Computed values

MgHg2Te3 in Cmc21, (100) surface, 20.6 Å film; DFT-r2SCAN; surface energy per unit area 0.1 J/m²
(010)-oriented Y4ZnGa3 surface in Imm2, #44, 8.6 Å film; DFT-HSE06 (remark: doubtful: it includes the strain energy of another functional's geometry); surface energy per unit area 1.3 J/m²
(10-11)-oriented ScHf2Zr4 surface in R-3m, #166, 8.2 Å film; r2SCAN+SOC (remark: doubtful: it includes the strain energy of another functional's geometry); surface energy per unit area 1.8 J/m²
Ti2Au2C in R-3m, (10-11) surface, 7.9 Å film; DFT-PBEsol; surface energy per unit area 1.8 J/m²
(100)-oriented Cd2Hg2ZnS5 surface in I-4m2, #119, 4.0 Å film; DFT-HSE06; surface energy per unit area 0.2 J/m²
(100)-oriented MgRh2Ni surface in I-4m2, #119, 7.5 Å film; DFT-PBEsol; surface energy per unit area 2.0 J/m²
(110)-oriented LaPdIn4 surface in Cmcm, #63, 4.4 Å film; PET-OMat-S (machine-learned potential); surface energy per unit area 0.7 J/m²
(010)-oriented NaCNS surface in Pnma, #62, 10.0 Å film; DFT-HSE06; surface energy per unit area 0.1 J/m²
NiPS in P21/c, (010) surface, 5.5 Å film; DFT-PBEsol; surface energy per unit area 0.8 J/m²
(110)-oriented Nb5Mo4Ru surface in P4/mmm, #123, 4.5 Å film; DFT-HSE06 (remark: doubtful: it includes the strain energy of another functional's geometry); surface energy per unit area 2.8 J/m²
(11-20)-oriented RuNi2Cu2 surface in R-3m, #166, 8.9 Å film; DFT-r2SCAN (remark: doubtful: it includes the strain energy of another functional's geometry); surface energy per unit area 2.3 J/m²
(100)-oriented ZrMn2B2 surface in I4/mmm, #139, 11.8 Å film; DFT-HSE06 (remark: doubtful: it includes the strain energy of another functional's geometry); surface energy per unit area 1.9 J/m²
MgCdZnS3 in P63mc, (10-10) surface, 10.3 Å film; DFT-HSE06; surface energy per unit area 0.7 J/m²
(110)-oriented RhCoNiAl3 surface in P4mm, #99, 8.2 Å film; MACE-MPA-0 (machine-learned potential); surface energy per unit area 1.8 J/m²
(100)-oriented Zn5Se2Te3 surface in Imm2, #44, 4.2 Å film; DFT-r2SCAN; surface energy per unit area 0.3 J/m²
(110)-oriented TaNb9 surface in P4/mmm, #123, 4.6 Å film; HSE12s (remark: doubtful: it includes the strain energy of another functional's geometry); surface energy per unit area 2.3 J/m²
Hf2InC in R3m, (11-20) surface, 6.6 Å film; vdW-DF (remark: doubtful: it includes the strain energy of another functional's geometry); surface energy per unit area 2.1 J/m²
(001)-oriented LaSbO4 surface in C2/c, #15, 10.2 Å film; DFT-PBEsol; surface energy per unit area 1.1 J/m²
(11-20)-oriented NaLiCuF6 surface in P312, #149, 5.0 Å film; DFT (LDA) (remark: doubtful: it includes the strain energy of another functional's geometry); surface energy per unit area 0.7 J/m²
Ba5P4 in Cmce, (001) surface, 4.2 Å film; mBEEF (remark: doubtful: it includes the strain energy of another functional's geometry); surface energy per unit area 0.5 J/m²
(100)-oriented Zr2Ta2WC5 surface in C2/m, #12, 9.2 Å film; DFT-HSE06 (remark: doubtful: it includes the strain energy of another functional's geometry); surface energy per unit area 3.4 J/m²
(001)-oriented Co2Ag2Cu surface in C2/m, #12, 11.0 Å film; PET-OMat-S (machine-learned potential); surface energy per unit area 1.2 J/m²
Rh2Sb in Pnma, (100) surface, 8.5 Å film; DFT-PBEsol; surface energy per unit area 1.4 J/m²
(110)-oriented Co4PtNi surface in Pmm2, #25, 6.2 Å film; DFT-HSE06 (remark: doubtful: it includes the strain energy of another functional's geometry); surface energy per unit area 1.6 J/m²
Zn2NBr in Pna21, (100) surface, 6.2 Å film; PET-OMAD-S (machine-learned potential); surface energy per unit area 0.5 J/m²
Ca2AgN in Cmcm, (001) surface, 9.8 Å film; DFT-HSE06 (remark: doubtful: it includes the strain energy of another functional's geometry); surface energy per unit area 0.6 J/m²
(11-20)-oriented Lu2O2Se surface in P63/mmc, #194, 5.6 Å film; SCAN+rVV10 (remark: doubtful: it includes the strain energy of another functional's geometry); surface energy per unit area 1.3 J/m²
LiAgSO4 in I-4, (100) surface, 12.7 Å film; WC (remark: doubtful: it includes the strain energy of another functional's geometry); surface energy per unit area 0.4 J/m²
(110)-oriented MgTaRh2 surface in P4/mmm, #123, 10.7 Å film; DFT-r2SCAN (remark: doubtful: it includes the strain energy of another functional's geometry); surface energy per unit area 1.9 J/m²
(100)-oriented V3W2Mo3 surface in Immm, #71, 7.7 Å film; DFT-PBEsol; surface energy per unit area 3.6 J/m²
IrPdZnSn in I-4m2, (100) surface, 10.3 Å film; DFT-r2SCAN; surface energy per unit area 1.2 J/m²
Y2Au2Bi in P4/mbm, (100) surface, 7.9 Å film; MS-PBEl (remark: doubtful: it includes the strain energy of another functional's geometry); surface energy per unit area 1.1 J/m²